| Formula | Space group | Functional | Volume [Å³/atom] |
|---|---|---|---|
| BaCuGe3 | I4mm | r²SCAN+SOC | 21.2 |